We ran r2SCAN on Sc₆TeS₄ (C2/m, #12) (remark: doubtful: the cell and its end members may not have kept one structure) and found that its ΔH_mix relative to Sc₆S₅ (C2/m) and Sc₆Te₅ (C2/m) is 24.14 meV/atom.